Crystal & Case & Method & Remark & Result \\
\hline
α-cristobalite SiO$_2$(101) surface with 4.9 NH$_2$ groups per nm² & etch step (*O)3Si(NH2) + HF(g) → (*O)3SiF + NH3(g) (HF replacing NH2, with a neighbouring group of the surface as the proton's relay), lateral cell size: 1.63 nm² & transition-state theory on rev-vdW-DF2//r2SCAN+rVV10 & r2SCAN+rVV10 missed its lab check on barriers; the surface is metastable, as it has a lower form & log10 of the rate of passage through the TS in s⁻¹ per free site from the gas-phase reactant at 1 Torr and 25 °C -7.5; log10 of the rate of passage through the TS in s⁻¹ per free site from the gas-phase reactant at 1 Torr and 250 °C -3.8; log10 of the rate of passage through the TS in s⁻¹ per free site from the gas-phase reactant at 1 Torr and 600 °C -1.9; decadic logarithm of the barrier-crossing rate constant in s⁻¹ from the adsorbed state at 25 °C -7.4; decadic logarithm of the barrier-crossing rate constant in s⁻¹ from the adsorbed state at 250 °C 0.7; decadic logarithm of the barrier-crossing rate constant in s⁻¹ from the adsorbed state at 600 °C 5.0 \\
Ge(100)-2×1 with each dimer capped by one OH and one H and all OH aligned along one side of the row & etch step (*Ge)2(*GeH)Ge(OH) + H2O(g) → (*Ge)2Ge(OH)2 + *GeH2 (H2O breaking the Ge-Ge dimer bond), Ge with initial-state bonds to O at 1.80 Å and to Ge at 2.44, 2.45 and 2.51 Å, 2.51 Å bond cleaving, in a 1.28 nm² cell & transition-state theory on RPBE//r2SCAN+rVV10 & r2SCAN+rVV10 missed its lab check on barriers & log10 of the rate of passage through the TS in s⁻¹ per free site from the gas-phase reactant at 1 Torr and 25 °C -16.4; log10 of the rate of passage through the TS in s⁻¹ per free site from the gas-phase reactant at 1 Torr and 250 °C -8.6; log10 of the rate of passage through the TS in s⁻¹ per free site from the gas-phase reactant at 1 Torr and 600 °C -4.4; decadic logarithm of the barrier-crossing rate constant in s⁻¹ from the adsorbed state at 25 °C -10.5; decadic logarithm of the barrier-crossing rate constant in s⁻¹ from the adsorbed state at 250 °C -1.1 \\